First-principles data

Compound & System & Theory & Remark & Result \\
\hline
amorphous InGaZnO$_4$ with a low mass density of 5.24 g cm⁻³ & O atom (neighbours Ga at 1.90 Å (which has 4 O), Ga at 1.95 Å (4 O), Zn at 2.11 Å (4 O), In at 2.27 Å (6 O)), sample 6, generated by quenching, no defect introduced, smeared by 1 eV, energy axis anchored to the peak position measured for ZnO & r2SCAN with a full core hole & such values missed their lab check; a learned potential made the glass & O K-edge XANES onset energy at σ = 0.25 Mb 532.85 eV; O K-edge XAS intensity-weighted average energy (IWAE, 528–548 eV) 538.29 eV; E$_{peak}$ (O K-edge XAS, peak 1 of 2) 534.4 eV; O K-edge absorption peak energy (2nd of 2 peaks) 536.5 eV \\
amorphous In-Ga-Zn oxide (In:Ga:Zn = 4:1:1) & O atom (neighbours In at 2.09 Å (which has 4 O), In at 2.17 Å (6 O), In at 2.19 Å (5 O), In at 2.27 Å (6 O)), defect-free, quenched sample 7, 1 eV broadening, energy scale calibrated to ZnO's measured peak & r2SCAN with half a core hole & such values missed their lab check; a learned potential made the glass & O K-edge XANES onset energy at σ = 0.25 Mb 531.50 eV; O K-edge XAS intensity-weighted average energy (IWAE, 528–548 eV) 538.28 eV; E$_{peak}$ (O K-edge XAS, peak 1 of 3) 534.0 eV; O K-edge absorption peak energy (2nd of 3 peaks) 536.4 eV; energy of the 3rd of 3 absorption maxima at the oxygen K edge 539.6 eV \\